DFT results

Q: What does LC-ωPBE-D3(BJ)/SMD//B3LYP-D4 give for the aqueous-phase oxidation of SiF₃-SiH₂SiH₃ (a model cluster for silicon) by HO₂⁻ at the Si-Si bond (extra explicit H2O: 3, etchant: 1 mol/L, reaction type: multistep oxidation) (remark: this method missed its lab check; another path, with a much lower barrier, may be taken instead)?
A: The activation free energy at 25 °C (largest rise from the reactants or any earlier minimum) is 70.8 kJ/mol and the log10 of the per-bond transition state theory rate in s⁻¹ at 25 °C in 1 M etchant is 0.4.

Task: estimate the PBEsol ΔSCF on r2SCAN+rVV10 geometries result for a C atom (bonded to H and 2 O) of intact adsorbed HCOOH on a-HfO₂ (6.7 F/nm²) (adsorbed at an areal density of 0.84/nm²) (remark: its lab check passed, but had no case like this; one small patch, and a learned potential made the glass; the surface is metastable, as it has a lower form; at best metastable, as a reacted form is lower; a bond of the surface opens; less sure, as electrons probably drifted into a level that the hole pulls down).
Answer: E_B(C 1s) (adsorbate-free surface E_vac = 0, calibrated to one experimental line) 294.64 eV

Q: What does r2SCAN+rVV10//rev-vdW-DF2 give for the reaction Mo((CH3)3CN)2(N(CH3)2)2* → Mo((CH3)3CN)2(N(CH3)2)* + N(CH3)2* on Mo(321) precovered with 1.8 (CH3)3CN per nm² (supercell area of 1.67 nm²) (remark: the same calculation in rev-vdW-DF2 missed its lab check on clean surfaces' barriers)?
A: The TS energy vs. gas-phase reactant is -4.03 eV and the change in apparent activation energy relative to the clean surface, both measured from the gas phase is 1.15 eV.

Q: What does DFT-PBEsol give for GaAs (space group F-43m) (in shear on (111) along [1-10], other stresses relaxed) (remark: the same calculation in r2SCAN missed its lab check)?
A: The theoretical strength in shear τ_th (first local maximum of the Cauchy stress) is 5.85 GPa.

Q: What does harmonic transition-state theory on rev-vdW-DF2 give for the elementary step SiF₄* → SiF₃* + F* on the Si-precovered (10.1 per nm²) Si-terminated PtSi(011) surface, axes b < a < c (supercell area of 1.58 nm²) (remark: this method missed its lab check on clean surfaces' barriers)?
A: The log₁₀ of the forward rate constant k_f (s⁻¹) at 200 °C is 3.4, the log₁₀ of the forward rate constant k_f (s⁻¹) at 300 °C is 4.8, the log₁₀ of the forward rate constant k_f (s⁻¹) at 400 °C is 5.8, the log10 of the reverse rate coefficient in s⁻¹ per surface site at 300 °C, for unit coverages of the reacting species is -1.0 and the log10 of the reaction probability per incident gas molecule at 300 °C is -8.2.

Task: estimate the r2SCAN ΔSCF on r2SCAN+rVV10 geometries result for a Cl atom (bonded to 3 W of the surface) of the adsorbed product of the step TiCl4 → TiCl3* + Cl* on O-covered W(110) (0.50 ML, threefold sites, 2×1) (adsorbed at an areal density of 0.88/nm²) (remark: not checked against measurements; the product may have lower forms).
Answer: Cl 2p3/2 BE shift (after adding the work function of the surface without adsorbates, reference: Cl attached to Ti in TiCl₄ vapor) -1.89 eV, Cl 2p3/2 BE shift, initial-state part (adsorbate-free surface WF added, reference: Cl bonded to Ti in gas-phase TiCl₄) 0.74 eV and Cl 2p3/2 BE shift due to final-state effects, referenced to Cl bound to Ti in TiCl₄ vapor (WF of the adsorbate-free surface added to the BE) -2.63 eV

Task: estimate the harmonic transition-state theory on RPBE//rev-vdW-DF2 result for the reaction Ir(acac)(CO)2* → Ir(CO)2* + acac* on Ir(211) precovered with 1.6 acac per nm² (1.82 nm² cell, acac: acetylacetonate) (remark: the layer rearranges into a higher form than its reference, and a lower one may exist; the layer has a lower arrangement that the search missed; the barrier may be too high, as the path starts above the reactants' lowest state; the search may have missed a lower arrangement of the layer; may be too fast, as any rise to the separated fragments isn't counted).
Answer: log₁₀ of the forward rate constant k_f (s⁻¹) at 200 °C 5.8, log₁₀ of the forward rate constant k_f (s⁻¹) at 300 °C 7.0 and log₁₀ of the forward rate constant k_f (s⁻¹) at 400 °C 7.7

Q: What does DFT-r2SCAN give for the 11 O atoms (those within 4 Å of the defect) at interstitial H (charge -1; as H on metal; nearest metals In at 1.7 Å, Ga at 2.6 Å, In at 2.7 Å, Ga at 2.8 Å and Zn at 2.8 Å) in amorphous phase of In-Ga-Zn-O with 1:4:1 cation stoichiometry (remark: not checked against measurements; a learned potential made the glass; usually not the lowest form at this charge; without the cell's charged background, about 0.2 eV higher per unit of positive charge)?
A: The average initial-state O 1s core-level binding energy shift relative to the same atoms in the defect-free structure is -0.25 eV.

Task: estimate the DFT-HSE06 result for an O vacancy with added H near the interface of Hf0.5Zr0.5O2/SiO2 on Si(001) (0.1 Å into the amorphous SiO2 from interface 2, the first interface of SiO2 with Hf0.5Zr0.5O2) (remark: one site in one model; the passivant doesn't stay bonded at the defect; its depth differs with its charge).
Answer: net spin moment, q = +3 0.00 μB, distance from the H atom to its nearest bonded neighbor, O, in the +3 charge state 0.989 Å and IAO charge of the H atom, charge state +3 0.40 e

Q: What does PBEsol on HSE06 geometries give for an Al_{Ge}-N_{O} pair in alpha-quartz GeO₂ (charge +1, spin 1/2, about C1 symmetry, nucleus: Ge with 3 O at 1.72 to 1.77 Å and 1 N at 1.92 Å, 1.92 Å from the atom with the most spin)?
A: The germanium-73 quadrupole coupling constant (QCC) is 28.1 MHz and the Voronoi spin population of the atom is 0.008 electrons.

Task: estimate the DFT-r2SCAN result for β-Ga2O3 (C2/m) with V on 1.67% of the Ga sites (6.3×10²⁰ cm⁻³) (periodic array of neutral dopants, site beside 6 O, at the undoped r2SCAN lattice, site symmetry m) (remark: not checked against measurements).
Answer: interatomic distance from V averaged over its first nearest neighbors (1NN) 2.022 Å, shortest bond length around V 1.943 Å, longest V nearest-neighbor bond length 2.091 Å, displacement of the V atom from its ideal lattice site 0.02 Å, magnetic moment per dopant atom 2 μB and average bond length of the replaced host atom before doping 1.998 Å

Task: estimate the optB86b-vdW on r2SCAN geometries result for Hf diffusion via vacancies in TiB₂ (space group #191) (Ti-substitutional, in a pair with V_Ti, rich limits at Δμ_i = 0 or zero vacancy formation energy, whichever is reached first, without other compounds) (remark: the same calculation in r2SCAN missed its lab check; may not be converged with the cell's size; diffusion in real samples may be far faster).
Answer: Q with thermal equilibrium vacancies (Ti-rich limit) 11.72 eV and Q with thermal equilibrium vacancies (B-rich limit) 8.43 eV

Task: estimate the r2SCAN ΔSCF on r2SCAN+rVV10 geometries result for a surface Al atom (bonded to 3 O, and to C of the adsorbate; 0.4 Å above the adsorbate-free surface's top heavy atom) beside intact adsorbed CH2 on clean α-Al₂O₃(0001) (adsorbed at an areal density of 0.73/nm²).
Answer: Al 2p3/2 chemical shift referenced to the substrate's own Al 2p3/2 line -0.33 eV, Al 2p3/2 BE shift from the substrate line (initial-state part only) -0.64 eV and final-state (screening) contribution to the Al 2p3/2 binding energy shift from the substrate line 0.31 eV

Q: What does DFT (LDA) give for anatase-type TiO₂ with Ti-site co-doping by 2 In and 1 Mo per 8 formula units (stress-free P1 structure, lowest-energy arrangement identified, parent anatase axes, a ≤ b) (remark: the same calculation in r2SCAN+rVV10 missed its lab check; the cell is polar, so this may be a frozen ferroelectric's response)?
A: The fractional soft-mode contribution to ε_ion along c is 0.15.

Task: estimate the r2SCAN molecular dynamics result for one impact of a neutral 25 eV Xe atom on Si(100)-(2×1) with Cl-saturated dimers (1 Cl on each dimer Si) (incident along the surface normal, aim point 0.1 Å from the topmost Si, trajectory 0.75 Å from Cl (1.9 Å above the top) and 0.10 Å from a top Si, T = 0 K, depth measured down from the topmost host atom (negative above)) (remark: one trajectory, not a mean).
Answer: kinetic energy of the substrate at t = 1.3 fs 0.00 eV, kinetic energy of the substrate at t = 11.6 fs 0.00 eV, kinetic energy of the substrate at t = 22.3 fs 0.02 eV, kinetic energy of the substrate at t = 33.4 fs 0.53 eV, kinetic energy of the substrate at t = 43.4 fs 4.17 eV and kinetic energy of the substrate at t = 46.2 fs 5.98 eV

Task: estimate the TASK on r2SCAN geometries result for InAlP2 (P-4m2) with Be on 12.5% of the Al sites (1.4×10²¹ cm⁻³) (ordered alloy, periodic array of neutral dopants, at the undoped r2SCAN lattice, no spin-orbit coupling) (remark: the same calculation in HSE06 missed its lab check; the band edge that is followed isn't the host's outermost in this method).
Answer: calculated bandgap shift upon doping, measured between the host-like band edges -0.009 eV

Q: What does transition-state theory with Eckart tunneling on ωB97M-V//ωB97X-D3(BJ) give for the gas-phase ligand exchange PtF6 + BCl3 → PtClF5 + BCl2F (remark: not checked against measurements; in ωB97M-V at 300 °C it's limited by collisions, so only an upper bound; overstated, as the saddle lies below the reactants; strong spin-orbit coupling is left out)?
A: The log₁₀ of the second-order rate constant (cm³ molecule⁻¹ s⁻¹) in the infinite-pressure limit at 100 °C is -9.6, the log₁₀ of the second-order rate constant (cm³ molecule⁻¹ s⁻¹) in the infinite-pressure limit at 200 °C is -9.6, the log₁₀ of the second-order rate constant (cm³ molecule⁻¹ s⁻¹) in the infinite-pressure limit at 300 °C is -9.5 and the log₁₀ of the second-order rate constant (cm³ molecule⁻¹ s⁻¹) in the infinite-pressure limit at 400 °C is -9.5.

Q: What does HISS give for a Mn_{Ga}-Hᵢ pair in GaN (total magnetic moment 3 μB for q = +2 and 4 μB for q = +1) (remark: the pair isn't bound at some charges; such values missed their lab check)?
A: The vertical emission energy for radiative electron capture at charge state +2 is 2.98 eV and the vertical optical ionization energy, hole to the valence band, initial charge state +2 is 1.08 eV.

Task: estimate the DFT-HSE06 result for polar orthorhombic HfO₂ whose cation sites are 6.25% Y and 3.12% Ce, with 1.56% of the O sites vacant to compensate (0 GPa, Hf₂₉Y₂CeO₆₃ quasirandom supercell, single configuration, single domain, 1-axis on the long axis, 3-axis on the polarization vector as defined from cubic fluorite) (remark: not checked against measurements).
Answer: piezoelectric stress constant e33 -1.18 C m⁻², piezoelectric stress constant e31 -1.55 C m⁻², piezoelectric stress constant e32 -1.34 C m⁻², piezoelectric stress constant e15 -0.22 C m⁻² and piezoelectric stress constant e24 0.53 C m⁻²

Q: What does DFT-HSE06 give for a Si dangling bond (backed by three C) with B in place of the Si near the interface of SiO2 on the polar faces of 4H-SiC (model 3) (0.7 Å deep in 4H-SiC, interface 1, Si-face (0001) 4H-SiC/SiO₂) (remark: one site in one model)?
A: The net spin moment, q = -2 is 0.00 μB, the distance from the B atom to its nearest bonded neighbor, C, in the -2 charge state is 1.683 Å and the IAO charge of the B atom, charge state -2 is -0.23 e.

Q: What does rev-vdW-DF2 give for PtF adsorbed on Pt(111) (remark: this method missed its lab check)?
A: The formation energy relative to Pt(s), HF(g) and H₂(g) is 1.02 eV.

Q: What does HSE06 ΔSCF on r2SCAN geometries give for a Hf_{Al}-Si_{Al} pair in AlN (charge 0, atom: Hf with 4 N at 2.02 to 2.17 Å, part of the defect) (remark: such values missed their lab check, which had only other elements; the frozen core may make Hf's shifts 10 to 20% too large)?
A: The Hf 4f BE shift referenced to the hafnium-on-aluminum defect with charge +1 is -1.42 eV.

Task: estimate the r2SCAN+rVV10//rev-vdW-DF2 result for the C₂H₂ adsorbate on a Si/Ti-terminated (131) slab of C54-type TiSi₂ (bulk axes a < b < c) (remark: the same calculation in rev-vdW-DF2 missed its lab check).
Answer: binding energy to the surface (negative if bound) -3.11 eV and formation energy referenced to gas-phase CH₄ and H₂ 1.80 eV

Task: estimate the rev-vdW-DF2 result for the band of the symmetric Co-C stretch of CH bonded to two C and Co (one mode per cell) at the reacting site after the step CoCp(CO)2 → Co(C5H5)(CO)* + CO* on clean Rh(111) (1.0 nm² surface cell) (remark: not checked against measurements; the product may have lower forms).
Answer: integrated IR absorption intensity per cell, polarised along the surface normal 0.8 km/mol

Task: estimate the DFT-HSE06 result for technetium replacing zinc in B4 ZnO (lowest formation energy configuration for each q) (remark: the spin is unsure; not checked against measurements).
Answer: ε(+2/+1) − E_VBM at ΔV/V = -1.5% (hydrostatic) 1.953 eV, ε(+2/+1) − E_VBM at ΔV/V = +1.5% (hydrostatic) 1.964 eV, thermodynamic transition level ε(+2/+1) relative to the valence band maximum under -2% biaxial strain in the (001) plane 2.016 eV, thermodynamic transition level ε(+2/+1) relative to the valence band maximum under +2% biaxial strain in the (001) plane 1.918 eV, (+2/+1) charge transition level above the VBM at -1% strain under uniaxial stress along [100], most favorable defect orientation 1.939 eV and (+2/+1) charge transition level above the VBM at +1% strain under uniaxial stress along [100], most favorable defect orientation 1.913 eV

Task: estimate the rev-vdW-DF2 result for the reaction Cu(hfac)(cod)* → Cu(hfac)* + cod* on Al-terminated θ-CuAl2(001) precovered with 21.9 Cu per nm² (1.83 nm² cell, cod: 1,5-cyclooctadiene, hfac: hexafluoroacetylacetonate) (remark: this method missed its lab check on clean surfaces' barriers; the barrier may be far too high, as the path may not begin at the reactant's lowest pose; counts from the reactant's rearranged layer; the top may be too high, as its layer is in a higher form than the reactant's; the layer is metastable; only an estimate, as no saddle converged).
Answer: TS energy vs. gas-phase reactant -1.65 eV

Q: What does PBEsol on HSE06 geometries give for a N_{P}-S_{P} pair in GaP (charge 0, spin 1/2, about Cs symmetry, nucleus: P with 4 Ga at 2.35 to 2.43 Å, 2.43 Å from the atom with the most spin, mean of 2 alike) (remark: this charge is never the stable one; the isotropic part lacks core polarization; in a test radical the isotropic part was over 25% off the all-electron value)?
A: The A_iso(³¹P) is 79.9 MHz and the anisotropic part of the ³¹P hyperfine tensor, (A∥ − a_iso)/2 is 9.68 MHz.

Q: What does r2SCAN+rVV10 give for the band of the bend of OH bonded to Si (the higher in wavenumber of 2 such; one mode per cell) at the reacting site after the step O-HfBr3* + H2O → O-HfBr2(OH)* + HBr (earlier: HfBr4 binds at O-H and loses Br as HBr) on hydroxylated (101) face of α-cristobalite SiO₂ with 4.9 OH nm⁻² present as single silanols (1.6 nm² surface cell) (remark: not checked against measurements; the product may have lower forms)?
A: The integrated IR absorption intensity per cell, polarised along the surface normal is 7.2 km/mol.

Task: estimate the r2SCAN ΔSCF on r2SCAN+rVV10 geometries result for an N atom (in C12H33N4Zr; bonded to 2 C and Zr; one of 2 alike) of reacted Zr(NEtMe)4 (turned into C12H33N4Zr (with H from the slab, on Ga and O)) on am-InGaZnO₄ with a surface OH concentration of 6.9 per nm² (adsorbed at an areal density of 0.43/nm²) (remark: not checked against measurements; one small patch, and a learned potential made the glass; the surface is metastable, as it has a lower form; other products may be lower).
Answer: N 1s core-level shift (CLS) referenced to N bonded to 2 C and Zr in a free Zr(NMeEt)4 molecule -0.81 eV, initial-state part of the N 1s shift (relative to N bonded to 2 C and Zr in gaseous Zr(NEtMe)4) 0.00 eV and final-state (screening) part of the N 1s shift (relative to N bonded to 2 C and Zr in gaseous Zr(NEtMe)4) -0.81 eV

Q: What does DFT-HSE06 give for a Ge_{Si}-Si_{N} pair in beta-Si₃N₄ (defect charge +2, S = 1/2, N position (3 × Si, d_avg = 1.74 Å), ~Cs point symmetry)?
A: The summed spin population Σρ(Ge) is 0.29 electrons, the summed spin population Σρ(N) is 0.34 electrons and the summed spin population Σρ(Si) is 0.37 electrons.

Q: What does RPBE//rev-vdW-DF2 give for O₃ adsorbed on Ru(101̄5) precovered with 2,3-dimethylbutadiene at 1.2 molecules per nm² (1.69 nm² cell, dmbd: 2,3-dimethylbutadiene) (remark: the same calculation in rev-vdW-DF2 missed its lab check on clean surfaces; includes a transfer of charge that depends on the cell, and is probably overstated; an adsorbed state may be short-lived; only a state on top of the layer, and a chemisorbed one may have been missed; it may split as it lands)?
A: The binding energy to the surface (negative if bound) is -0.43 eV.

Q: What does rev-vdW-DF2 give for the reaction CH₂OH* → CH₂* + OH* on Mo/Si-terminated tetragonal MoSi₂(110) (remark: not checked against measurements)?
A: The ΔE_r (each adsorbed species calculated separately) is -1.29 eV.